DFT results

Cr3MnW2 (space group R-3m); r²SCAN; ⟨q_Bader⟩(W): -0.05 e; ⟨q_Bader⟩(Cr): 0.08 e; ⟨q_Bader⟩(Mn): -0.13 e
Ga3PSe3 (space group Pmn21); r²SCAN; 44 component of the elastic stiffness tensor in Voigt notation: 33.6 GPa; 55 component of the elastic stiffness tensor in Voigt notation: 38.6 GPa; 66 component of the elastic stiffness tensor in Voigt notation: 14.0 GPa
C6H22N4OS3Sn (space group P-1); r2SCAN+rVV10; number of electrons in occupied 3p states per S atom: 4.8; barycentre of the filled part of the S 3p band referenced to the valence band edge Ev: -1.14 eV
BiCrSe2 (space group P21/m); r2SCAN+rVV10; ⟨q_Bader⟩(Bi): 0.41 e; ⟨q_Bader⟩(Cr): 1.26 e; ⟨q_Bader⟩(Se): -0.84 e
CuSb2Tb (space group P4/nmm); r²SCAN; reflection dip wavelength λ_dip: 470 nm; R at the reflectance dip: 46 %
KLaMnO6W (space group P21); r2SCAN+U; cell volume per atom: 13.1 A^3/atom
P4Sr3Ta (space group Pnma); r2SCAN+rVV10; theoretical Eg (with SOC): 0.00 eV
C3NbZr2 (space group Pnma); r²SCAN; ⟨q_Bader⟩(Zr): 1.99 e; ⟨q_Bader⟩(Nb): 1.86 e; ⟨q_Bader⟩(C): -1.95 e
VFe4Ge (space group C2/m); r²SCAN; V magnetic moment: -1.36 Bohr magnetons; Ge magnetic moment: -0.05 Bohr magnetons
SrTmNpO6 (space group P-31c); r²SCAN; NN Np–O separation: 2.01 angstrom; NN Tm–O separation: 2.21 angstrom; NN Sr–O separation: 2.56 angstrom
barium phosphide (space group Ia-3); r2SCAN+rVV10; first-order pressure coefficient of the electronic gap: -4.9 meV/GPa; theoretical volumetric deformation potential of the energy gap: 0.14 eV; theoretical hydrostatic deformation potential of the lowest direct gap (dE/d ln V): 0.14 eV; bulk modulus: 28.4 GPa
AlCV3 (space group Pnma); r²SCAN; cell volume per atom: 12.2 A^3/atom